Calculated properties

According to r2SCAN+rVV10//rev-vdW-DF2, the reaction Cu(cod)* → Cu* + cod* on Al/Cu-terminated θ-CuAl2(101) (cod: 1,5-cyclooctadiene) (remark: this method puts whole depositions too far uphill) has a reaction energy (each species adsorbed separately) of 0.14 eV.
According to r2SCAN+rVV10//rev-vdW-DF2, the reaction CH3CHC* → CH2CHC* + H* on Al-terminated D023-ZrAl3(110) (remark: not checked against measurements) has a reaction energy (each species adsorbed separately) of 0.14 eV.
At the PBE0-D3(BJ) on r2SCAN+rVV10 geometries level, the reaction Ta-O + H2S → Ta-SH + H-O of one molecule with one Ta-O bond in Ta2O5 (amorphous) (average of 3 typical bonds) (remark: the same calculation in r2SCAN+rVV10 missed its lab check on reaction energies; a learned potential made the glass; the search is unsure in glasses with a metal; many such bonds gave no path; at some sites the attacked bond doesn't fully break) shows a reaction energy (from the free gas and the empty glass, negative if favourable) of 1.20 eV.
According to RPBE//rev-vdW-DF2, the reaction Si2H6* → SiH3SiH2* + H* on Si-terminated tetragonal WSi2(112) precovered with 4.8 CH3 per nm² (slab cell with a surface area of 1.24 nm²) (remark: not checked against measurements; the layer rearranges into a higher form than its reference, and a lower one may exist) has a reaction energy (each species adsorbed separately) of 1.07 eV.
According to rev-vdW-DF2, cyclo[CH2CH2CHCHCH2CHCHCH]_ad + O_ad → cyclo[CCHCH2CH2CHCHCH2CH]_ad + OH_ad on the (111) surface of Pt (remark: not checked against measurements) has a reaction energy (each species adsorbed separately) of 0.09 eV.
According to r2SCAN+rVV10//rev-vdW-DF2, the reaction NiCp2* → Ni(Cp)* + (Cp)* on Ni/Si-terminated NiSi(010) (axes b < a < c) (remark: this method puts whole depositions too far uphill) has a reaction energy (each species adsorbed separately) of -2.95 eV.
At the rev-vdW-DF2 level, the conversion of adsorbed CCCHCHO and adsorbed oxygen into adsorbed CCCHCO and adsorbed OH on Ir(100) (remark: not checked against measurements) shows a reaction energy (each species adsorbed separately) of -0.27 eV.
According to optB88-vdW//rev-vdW-DF2, N2O(ads) → NO(ads) + N(ads) on MeCp-covered Rh(111) (1.9 MeCp/nm²) (slab cell with a surface area of 1.57 nm²) (remark: not checked against measurements) has a reaction energy (each species adsorbed separately) of -1.65 eV.
According to rev-vdW-DF2//r2SCAN+rVV10, the etch step (*N)3Si(NH2) + HCl(g) → (*N)2SiCl(NH2) + *NH (HCl breaking the Si-N back bond) on amorphous Si3N4 with 4.3 NH2 and 4.3 NH per nm² (initial d(Si–N) = 1.73, 1.73, 1.79, 1.79 Å at one Si site, 1.16 nm² supercell) (remark: not checked against measurements; one patch of a glass that a learned potential made; one site of one small amorphous model; the surface is metastable, as it has a lower form) has a reaction energy (from the separated reactants to the product, at the best site found) of -1.30 eV.
According to RPBE//rev-vdW-DF2, the splitting of adsorbed C2H6 into adsorbed C2H5 and one hydrogen adatom on the silicon-terminated (210) face of HfSi (axis lengths b < c < a) (remark: not checked against measurements) has a reaction energy (each species adsorbed separately) of 0.87 eV.
At the RPBE//rev-vdW-DF2 level, the reaction Si2H6* → SiH3SiH2* + H* on Si-terminated IrSi(011) (axes b < a < c) precovered with 2.5 CH2CHCH2 per nm² (slab cell with a surface area of 1.57 nm²) (remark: not checked against measurements; it may split as it lands) shows a reaction energy (each species adsorbed separately) of -1.22 eV.
According to RPBE//rev-vdW-DF2, the reaction SiH3Cl* → SiH2Cl* + H* on Si-terminated tetragonal MoSi2(112) precovered with 3.6 (Cp) per nm² (1.65 nm² cell) (remark: not checked against measurements; the search may have missed a lower arrangement of the layer) has a reaction energy (each species adsorbed separately) of 0.47 eV.